Simulation summary

- SrTa4O11 (No. 182), yttrium atom occupying a tantalum lattice site (YTa) (site 1 of 2), on 1 of 8 sublattice sites: DFT-PBEsol substitution energy 4.03 eV
- A15 Nb3Te, bromine atom occupying a tellurium lattice site (BrTe), on 1 of 16 sublattice sites: r2SCAN+SOC (remark: doubtful: it includes the strain energy of another functional's geometry) substitution energy 2.52 eV
- Ca4Cu (No. 221), palladium atom occupying a copper lattice site (PdCu), on 1 of 8 sublattice sites: optB88-vdW (remark: doubtful) substitution energy -1.37 eV
- D022 TaPd3, arsenic atom occupying a tantalum lattice site (AsTa), on 1 of 9 sublattice sites: DFT-PBEsol substitution energy 1.16 eV
- Sn2TiO4 (P42/mbc), Si substituting for Ti, 1 in 4: DFT (r2SCAN) substitution energy 2.16 eV
- MoNiAs (No. 189), phosphorus atom occupying an arsenic lattice site (PAs) (3-fold site), on 1 of 9 sublattice sites: PET-MAD-S 1.6 (machine-learned potential) substitution energy -1.14 eV
- δ-AuSn (No. 194), copper atom occupying a gold lattice site (CuAu), on 1 of 16 sublattice sites: DFT-PBEsol substitution energy 0.31 eV
- TiPd2 (No. 139), cadmium atom occupying a titanium lattice site (CdTi), on 1 of 9 sublattice sites: MS-PBEl (remark: doubtful: it includes the strain energy of another functional's geometry) substitution energy 1.53 eV
- SrAgTeF (No. 129), phosphorus atom occupying a tellurium lattice site (PTe), on 1 of 8 sublattice sites: MACE-MPA-0 (machine-learned potential) substitution energy 1.22 eV
- GaB5P6 (No. 1), silicon atom occupying a boron lattice site (SiB) (site 3 of 5), on 1 of 10 sublattice sites: DFT-PBEsol (remark: doubtful: it relaxed to a cell whose proportions differ from the given one's by over 8%) substitution energy 1.43 eV
- barium indate (Ba2In2O5) (No. 46), thallium atom occupying an indium lattice site (TlIn) (4-fold site), on 1 of 8 sublattice sites: vdW-DF2 (remark: doubtful: it includes the strain energy of another functional's geometry) substitution energy 2.15 eV
- Cu3N (Pm-3m), F substituting for N, 1 in 8: PET-MAD-S 1.6+D3(BJ) (machine-learned potential) substitution energy -1.52 eV
- β-Ti3Au (Pm-3n), Pd substituting for Ti, 1 in 24: r2SCAN+rVV10 substitution energy -0.36 eV
- CaTi3Bi4 (Fmmm), Ta substituting for Ti (site 2 of 2), 1 in 12: mBEEF (remark: doubtful: it includes the strain energy of another functional's geometry) substitution energy 1.01 eV
- PdCu4Sb (No. 216), lithium atom occupying a copper lattice site (LiCu), on 1 of 16 sublattice sites: DFT (r2SCAN) substitution energy -0.46 eV
- ZrNb2MoS8 (No. 156), tantalum atom occupying a niobium lattice site (TaNb) (site 1 of 2), on 1 of 6 sublattice sites: rVV10 substitution energy 0.04 eV
- Au5Ag5Al2 (No. 12), mercury atom occupying an aluminum lattice site (HgAl), on 1 of 6 sublattice sites: DFT (r2SCAN) substitution energy 0.79 eV
- L21 TaCo2Al, bismuth atom occupying a tantalum lattice site (BiTa), on 1 of 8 sublattice sites: PET-OMat-S (machine-learned potential) substitution energy 2.77 eV
- AgZnPS4 (No. 82), germanium atom occupying a phosphorus lattice site (GeP), on 1 of 5 sublattice sites: BLYP (remark: doubtful: it includes the strain energy of another functional's geometry) substitution energy 0.53 eV
- molybdenum phosphide (MoP) (No. 156), aluminum atom occupying a molybdenum lattice site (AlMo), on 1 of 18 sublattice sites: DFT-PBEsol substitution energy 2.40 eV
- In3Ga5P8 (Fmm2), Zn substituting for Ga (site 1 of 4), 1 in 10: DFT (r2SCAN) substitution energy 0.95 eV
- AuAg2 (No. 70), zinc atom occupying a silver lattice site (ZnAg) (next to 8 Ag and 4 Au), on 1 of 16 sublattice sites: hybrid DFT (HSE06) substitution energy -0.31 eV
- CsZnAs (No. 12), tin atom occupying an arsenic lattice site (SnAs), on 1 of 12 sublattice sites: MACE-MPA-0 (machine-learned potential) substitution energy 1.08 eV
- MgPtAl5 (No. 123), lead atom occupying an aluminum lattice site (PbAl) (11-fold site), on 1 of 20 sublattice sites: PET-OMat-S (machine-learned potential) substitution energy 1.34 eV
- Hf6O (No. 12), nitrogen atom occupying an oxygen lattice site (NO), on 1 of 4 sublattice sites: DFT (r2SCAN) substitution energy 1.78 eV
- SrGa3Al4 (No. 123), silicon atom occupying an aluminum lattice site (SiAl), on 1 of 16 sublattice sites: r2SCAN-L (remark: doubtful: it includes the strain energy of another functional's geometry) substitution energy 0.72 eV
- SiO2 (P6322), Pb substituting for Si, 1 in 12: r2SCAN+rVV10 (remark: doubtful: the cell isn't fully relaxed) substitution energy 7.93 eV
- iron monosilicide (FeSi) (No. 221), nickel atom occupying an iron lattice site (NiFe), on 1 of 16 sublattice sites: r2SCAN+rVV10 substitution energy 0.54 eV
- wurtzite magnesium telluride (No. 186), strontium atom occupying a magnesium lattice site (SrMg), on 1 of 24 sublattice sites: DFT-PBEsol substitution energy -0.92 eV
- MoSTe (Pnma), Sb substituting for S, 1 in 8: BEEF-vdW (remark: doubtful: it includes the strain energy of another functional's geometry) substitution energy 2.22 eV
- SnSi2As4 (P-42m), Bi substituting for Sn, 1 in 4: PET-OMat-S+D3(BJ) (machine-learned potential) substitution energy 0.90 eV
- In5AlN5As (No. 156), zinc atom occupying an aluminum lattice site (ZnAl), on 1 of 4 sublattice sites: MACE-MPA-0 (machine-learned potential) substitution energy 2.27 eV